Simulation summary

When an O atom (in ClMoO2; bonded to Mo; one of 2 alike) of the adsorbed product of the step Ge-H* + MoO2Cl2 → Ge-MoO2Cl* + HCl on Ge(111):H with a single H on every topmost Ge atom (surface coverage 0.80 nm⁻²) is calculated with HSE06 ΔSCF on r2SCAN+rVV10 geometries (remark: not checked against measurements; the product may have lower forms; less sure, as electrons probably drifted into a level that the hole pulls down), the O 1s XPS chemical shift referenced to the O atom bonded to Mo in the free MoO2Cl2 molecule is -3.17 eV.
When an In atom (bonded to 6 O and 1 H; to 6 O without the defect; 2.07 Å from the defect) at an O vacancy holding two H (charge 0; as two H on metals; the missing O was bonded to 2 In and 2 Zn; nearest metals Zn at 2.0 Å, In at 2.1 Å, Zn at 2.5 Å, In at 2.7 Å and In at 3.4 Å) in amorphous indium zinc oxide with an atomic In:Zn ratio of 1:1 is calculated with HSE06 on r2SCAN geometries (remark: such values missed their lab check, which had only other elements; a learned potential made the glass; the structure isn't a minimum in HSE06), the quadrupole coupling constant C_Q of ¹¹⁵In is -243 MHz.
We ran r²SCAN on a free-standing 0.98 nm diameter [0001] nanowire of Al3Ir [P63/mmc] (38 atoms per repeat, as Al28Ir10, 300 K, current along the wire, by projection on atomic spheres) (remark: partly reconstructed from the ideal cut; magnetic here, unlike the bulk, perhaps spuriously; another spin state competes) and found that its fraction of the ballistic conductance carried by undercoordinated atoms is 86.0 %.
When gaseous MoCl4(thf)2⁻ (quartet, anion of: tetrachlorobis(tetrahydrofuran)molybdenum) is calculated with ωB97X-D3(BJ), the centre-to-ligand Mo–Cl distance is 2.434 Å, the centre-to-ligand Mo–O distance is 2.143 Å, the minimum bond angle θ(Cl–Mo–Cl) is 90 degrees, the maximum Cl–Mo–Cl valence angle is 179 degrees, the smallest Cl–Mo–O valence angle is 89 degrees and the largest Cl–Mo–O bond angle is 91 degrees.
We ran r2SCAN+rVV10 on a vacuum-separated HfO2 (010) slab containing 6 cation planes and constructed from the non-centrosymmetric orthorhombic structure (space group Pca2_1) (polar axis c, 2×1 cell, bare, doped with 2 La for Hf and 1 O vacancy per 53 Å² cell, dopants in the outermost cation layer at the face with the higher vacuum level before doping) (remark: not checked against measurements; includes a lasting rearrangement of the host) and found that its average effective coordination number of La is 5.45, its average bond length d_avg at the La site is 2.421 Å, its average Bader effective charge of La is 2.16 e, its La–La nearest-neighbour separation is 4.63 Å, its shortest La–vacancy distance d(La–V_O) is 1.54 Å and its bond-vector change averaged over bonds far from the dopants is 0.01 Å.
We ran HISS on F on the O site (FO) in sinoite (Si2N2O) (spin magnetic moments of 1 and 0 μB in charge states 0 and -1, respectively, metastable in charge state 0) (remark: one charge is never the lowest (negative U); it has rearranged away from the named sites; one vibration describes it poorly; such values missed their lab check) and found that its mean number of phonons emitted (Huang–Rhys factor) on relaxing in charge state 0 from the charge -1 geometry is 97, its ħω_eff, charge state q = 0, along the 0/-1 configuration coordinate is 23 meV, its mean number of phonons emitted (Huang–Rhys factor) on relaxing in charge state -1 from the charge 0 geometry is 79, its ħω_eff, charge state q = -1, along the 0/-1 configuration coordinate is 40 meV and its luminescence band width at 0 K for capture of a hole by the defect with charge -1 is 0.62 eV.
When Rh on the Si site (RhSi) in 4H-SiC [P6_3mc] (4H polytype, charge -2, spin 3/2, on the hexagonal site of Si, about C3v symmetry, nucleus: Si with 4 C at 1.82 to 1.90 Å, 3.07 Å from the atom with the most spin, mean of 6 alike) is calculated with PBEsol on HSE06 geometries (remark: the isotropic part lacks core polarization), the ²⁹Si a_iso is -4.09 MHz and the ²⁹Si anisotropic hyperfine parameter b (with A∥ = a + 2b) is 0.25 MHz.
When Sc on the Ti site (ScTi) in AlTi2N [P6_3/mmc] is calculated with RPBE on r2SCAN geometries (remark: not checked against measurements), the dissolution energy of Sc with elemental bulk Sc and Ti as reference states is 0.29 eV.
We ran r²SCAN on H-decorated P_Si near the (001) Si–Si4O5N2 interface (in the silicon, 7.7 Å away from interface 1) (remark: one site in one model; its depth differs with its charge; not checked against measurements) and found that its defect binding energy (positive if binding is favorable) relative to H_i placed 5.5 Å inside the Si, with the Fermi energy at the VBM of Si is -0.40 eV.
We ran ωB97M-V/SMD//B3LYP-D4 on the first activated complex formed as H3PO4 splits the tantalum–oxygen bond of TaO(OH)2-OTaO(OH)2 (a cluster mimicking Ta2O5) in aqueous solution (6 further explicit waters, etchant at 1 mol/L, a path on which the metal first binds the new group; at this point: Ta-O forms) and found that its Wiberg index of the scissile Ta–O bond to the leaving group is 0.92, its IAO net charge q(Ta) of the central atom is 2.01 e, its IAO charge on the leaving O is -0.79 e and its Wiberg bond order of the Ta–O bond being formed is 0.11.
We ran DD-r2SCAN + one-dimensional multiphonon theory with HSE06 coupling on a complex of Mg on the Ga site and Li on the Ga site (MgGa–LiGa) in wurtzite GaN (spin magnetic moments of 1 and 2 μB in charge states 0 and -1, respectively, metastable in charge state 0) (remark: may be a broken-symmetry spin state; the carrier changes its orbital on the way; from an extrapolated curve; near or past the s-wave limit, so it only shows fast capture; such values missed their lab check badly, and real capture can be far faster) and found that its hole-capture cross section of the -1 charge state at room temperature, direct multiphonon process is 9.8e-13 cm².
When an F atom (bonded to C; F-C 1.36 Å; one of 4 alike) of intact adsorbed hexafluorobutadiene on pristine (-111) facet of m-HfO2 (surface coverage 0.76 nm⁻²) is calculated with r2SCAN ΔSCF on r2SCAN+rVV10 geometries (remark: not checked against measurements; at best metastable, as a reacted form is lower), the F 1s chemical shift referenced to gas-phase C4F6, mean of 4 F bonded to C is -2.14 eV, the initial-state term of the F 1s core-level binding-energy shift relative to F with an C neighbour in gaseous C4F6, averaged over 4 such atoms is -0.93 eV and the CLS_FS of F 1s with respect to F bonded to C in gaseous C4F6, a mean over 4 such atoms is -1.21 eV.
When N on S's site next to Nb on W's site in 2H-WS2 [P63/mmc] (2H polytype, at the measured lattice, charge 0, atom: Nb with 1 N at 2.03 Å and 5 S at 2.45 to 2.48 Å, part of the defect) is calculated with r2SCAN ΔSCF (remark: such values missed their lab check, which had only other elements), the Nb 3d XPS chemical shift vs. Nb on the W site (q = -1) is 0.45 eV, the Nb 3d initial-state CLS vs. Nb_W (q = -1) is 0.50 eV and the final-state component of the Nb 3d CLS (vs. Nb_W with q = -1) is -0.05 eV.
When a complex of a missing Al atom and Si on the Al site (VAl–SiAl) in B3 AlAs (ground-state configuration in each charge state) is calculated with HSE06 (remark: not checked against measurements), the charge-state transition level (2-/1-) referenced to the VBM is 1.11 eV, the pressure coefficient of ε(-1/-2) − EV is -7 meV/GPa and the d(EC − ET)/dp, -1/-2 level is -15 meV/GPa.
We ran r2SCAN ΔSCF on r2SCAN+rVV10 geometries on a Zr atom (in C2H6NZr; bonded to N, and to 4 O of the surface) of the adsorbed product of the step O-H* + (O)2Zr(NMe2)2* → (O)3Zr(NMe2)* + HNMe2 (earlier: Zr(NMe2)4 binds at O-H and loses NMe2 as HNMe2, then the grafted group loses NMe2 as HNMe2 to another O-H) on a-SiO2 (4.1 OH/nm²) (surface coverage 0.69 nm⁻²) (remark: not checked against measurements; one small patch, and a learned potential made the glass; the surface is metastable, as it has a lower form; the product may have lower forms; less sure for a transition metal in a compound) and found that its zirconium 3d5/2 core-level binding energy shift relative to Zr with 4 N neighbours in gaseous Zr(NMe2)4 is 2.52 eV, its initial-state part of the Zr 3d5/2 shift (relative to Zr bonded to 4 N in gaseous Zr(NMe2)4) is 2.65 eV and its final-state (screening) part of the Zr 3d5/2 shift (relative to Zr bonded to 4 N in gaseous Zr(NMe2)4) is -0.13 eV.
When an O atom (bonded to 3 Ga and 1 Zn; 3.13 Å from the defect) at interstitial H (charge -1; as a hydroxyl; nearest metals Ga at 2.4 Å, Ga at 2.5 Å, Ga at 2.6 Å, Ga at 2.6 Å and Ga at 2.9 Å) in amorphous gallium zinc oxide with an atomic Ga:Zn ratio of 5:1 is calculated with r²SCAN (remark: not checked against measurements; a learned potential made the glass; metals trap two of the electrons; includes a lasting rearrangement of the glass; without the cell's charged background, about 0.2 eV higher per unit of positive charge; with the core hole its sign may differ), the O 1s binding energy shift without final-state effects, relative to the O average in the defect-free film is 0.56 eV and the initial-state contribution to the O 1s binding energy shift, referenced to the same atom with no defect present is 0.28 eV.
When the 10 O atoms (those within 4 Å of the defect) at an O vacancy (charge +2; the missing O was bonded to 2 Ga and 1 Zn; nearest metals Zn at 1.9 Å, Ga at 2.5 Å, Ga at 2.8 Å, Ga at 2.8 Å and Ga at 3.2 Å) in amorphous Ga-Zn oxide (Ga:Zn = 2:1) is calculated with r²SCAN (remark: not checked against measurements; a learned potential made the glass; without the cell's charged background, about 0.2 eV higher per unit of positive charge), the average defect-induced change in the initial-state O 1s binding energy of the same atoms is 0.19 eV.
When a C atom (bonded to 2 H and 2 C; one of 2 alike) of intact adsorbed BuNH2 on Ru(0001)-(1×1)-H with H in all fcc hollows (surface coverage 0.99 nm⁻²) is calculated with r2SCAN ΔSCF on r2SCAN+rVV10 geometries (remark: not checked against measurements; the hole is probably overscreened in this small cell), the core-level C 1s binding-energy shift (relative to C bonded to 2 H and 2 C in gaseous BuNH2, a mean over 2 such atoms, after adding the adsorbate-free surface's work function) is -0.66 eV and the final-state (screening) part of the C 1s shift (relative to C bonded to 2 H and 2 C in gaseous BuNH2, a mean over 2 such atoms, after adding the adsorbate-free surface's work function) is -1.74 eV.
When the fcc Ir(111) / 7 atomic planes of hcp Ru(0001) / fcc Ir(111) junction (listed from the bottom up, strained by up to 0.4%, close-packed rows parallel, the two leads twinned) is calculated with r²SCAN (remark: this method missed its lab check; an idealized interface), the work of adhesion between the Ru and the upper Ir is 5.50 J/m².
We ran HSE06 on r2SCAN geometries on a Zn atom (bonded to 5 O; 3.49 Å from the defect) at an O vacancy (charge 0; the missing O was bonded to 2 In and 2 Zn; nearest metals Zn at 1.5 Å, In at 1.9 Å, In at 2.0 Å, Zn at 2.9 Å and Zn at 3.5 Å) in amorphous phase of In-Ga-Zn-O with 5:1:3 cation stoichiometry (remark: such values missed their lab check; a learned potential made the glass; the structure isn't a minimum in HSE06) and found that its nuclear quadrupole coupling constant C_Q of ⁶⁷Zn is 18.6 MHz.
When randomly distributed substitutional Co on Si sites in Co2Si [Pnma] (6.2 per 100 lattice sites, i.e. 19% of the Si sublattice, ferromagnetic initialization) is calculated with LDA on PBEsol geometries (remark: any ferromagnetism of this host is weak, and may not be real), the g(EF), electronic density of states per atom at the Fermi level is 0.86 states/(eV atom).
When H2 on Rh(111) + 2.5 Me-amd/nm² precoverage (1.57 nm² cell, Me-amd: N,N'-dimethylacetamidinate) is calculated with optB88-vdW//rev-vdW-DF2 (remark: the same calculation in rev-vdW-DF2 missed its lab check on clean surfaces; it may split as it lands), the adsorbate binding energy (negative = attractive) is -0.29 eV.
We ran r²SCAN on fluorine incorporated in place of oxygen in the amorphous In2O3 network (O site, originally CN = 4 with r(O–In) = 2.05, 2.11, 2.20, 2.23 Å) (remark: a learned potential made the glass; not checked against measurements; one site in one model) and found that its Fermi level, counted upwards from the conduction band minimum, at which the ion takes two electrons and parts into a neutral O vacancy and a distant ion (charge +1) is 1.24 eV.
When a complex of N on the O site and Li on the Zn site (NO–LiZn) in wurtzite ZnO (charge -1, spin 1/2, about C3v symmetry, nucleus: O with 4 Zn at 1.95 to 1.99 Å, 3.28 Å from the atom with the most spin, mean of 6 alike) is calculated with PBEsol on HSE06 geometries, the isotropic ¹⁷O hyperfine constant A_iso is 2.31 MHz, the anisotropic ¹⁷O hyperfine coupling constant b (A∥ = a + 2b) is -0.17 MHz, the ¹⁷O quadrupole coupling constant is 0.47 MHz and the net unpaired spin inside the atomic Voronoi polyhedron is -0.002 electrons.
We ran harmonic transition-state theory on optB88-vdW//rev-vdW-DF2 on Mo(NH)F_ads + H_ads → Mo(NH)_ads + HF_ads on Mo2N(001) (β phase, Mo/N-terminated) (remark: the same calculation in rev-vdW-DF2 missed its lab check on barriers) and found that its common logarithm of the rate constant of the forward reaction in s⁻¹ per site, at 200 °C and unit coverages is -15.3, its common logarithm of the rate constant of the forward reaction in s⁻¹ per site, at 300 °C and unit coverages is -10.2 and its common logarithm of the rate constant of the forward reaction in s⁻¹ per site, at 400 °C and unit coverages is -6.6.
We ran r2SCAN+rVV10 with HSE06 band edges on Ta on the Zn site (TaZn) in ordered Mg0.5Zn0.5Se [P-4m2] (chemically ordered alloy) (remark: spin-orbit coupling matters here, and is left out; less sure for a partly filled d or f shell; an unsure finite-size correction; the host's gap may be too narrow) and found that its charge-state transition level (2+/3+) referenced to the VBM is 0.59 eV and its charge-state transition level (2+/3+) under the CBM is 2.35 eV.
When the gas-phase dissociative electron attachment e⁻ + Si(OMe)3(Me-amd) → Si(OMe)2(Me-amd) + OCH3⁻ (Me-amd: N,N'-dimethylacetamidinato) is calculated with ωB97M-V//ωB97X-D3(BJ) (remark: not checked against measurements), the 0 K thermochemical threshold energy is 3.25 eV.
When a thermal ALD Ti5Si3 film on a Ti5Si3(0001) substrate with mixed Si/Ti termination, dosed with Ti[N(CH3)2]4, then Si2Cl6, then H2 (doses: 10 Pa for 2 s then 100 Pa for 10 s then 100 Pa for 10 s, with 5 s purges) is calculated with a mean-field microkinetic model on rev-vdW-DF2 (worse than guessing on published processes) (remark: this model missed its lab check; the model has no sink for the precursor's carbon, so any that stays limits growth; some by-products' volatility is assumed; etching; that may be false, as this functional puts deposition too far uphill), the net growth per cycle (GPC) of Si at 300 °C is -1.1 atoms/nm² and the net growth per cycle (GPC) of Ti at 300 °C is -1.8 atoms/nm².
When a surface Co atom (bonded to 9 Co, and to Cl of the adsorbate; 0.1 Å above the adsorbate-free surface's top heavy atom; one of 5 alike) beside the adsorbed product of the step AlCl3 → AlCl2* + Cl* on pristine cobalt (0001) substrate (surface coverage 1.19 nm⁻²) is calculated with PBEsol ΔSCF on r2SCAN+rVV10 geometries (remark: its lab check passed, but had no case like this; its calibration, in a metal, may not carry over; the product may have lower forms; about the mean of a spin-split line), the Co 2p3/2 BE (vs. EF, one-point calibration to experiment) is 778.12 eV.
When Ca diffusing by the vacancy mechanism in ZrB2 [P6/mmm] (at a Zr lattice site with a paired Zr vacancy, rich limits bounded by the pure elements or by spontaneously forming vacancies, no competing compounds included) is calculated with RPBE on r2SCAN geometries (remark: the same calculation in r2SCAN missed its lab check; may not be converged with the cell's size; diffusion in real samples may be far faster), the activation energy for diffusion including vacancy formation in the zirconium-rich limit is 10.84 eV and the activation energy for diffusion including vacancy formation in the boron-rich limit is 7.85 eV.
When a single Mo atom inserted into an amorphous SiN:H network with 20 at.% H (charge state 0, averaged over cells) is calculated with r²SCAN (remark: the glass is a bond-switching model), the Bader charge on the molybdenum (Mo) atom at the migration transition state is 0.92 e, the net spin moment at the migration saddle point is 1 μ_B, the nearest-neighbor distance of Mo at the transition state of migration is 1.75 Å and the E_strain of the glass (transition state of migration) is 5.68 eV.
We ran LAK ΔSCF on r2SCAN geometries on an In atom (with a share of the trapped electrons; neighbours O at 2.07, 2.17, 2.32 and 2.45 Å; nearest metal Ga at 2.96 Å; 1.64 Å from the defect) at an O vacancy (charge 0; the missing O was bonded to 3 In and 1 Ga; nearest metals In at 1.6 Å, In at 2.0 Å, Ga at 2.4 Å, In at 2.4 Å and In at 3.7 Å) in amorphous indium gallium oxide with an atomic In:Ga ratio of 1:1 (remark: not checked against measurements; a learned potential made the glass) and found that its In 3d core-level shift (CLS) from the mean In binding energy in the pristine film is -0.25 eV.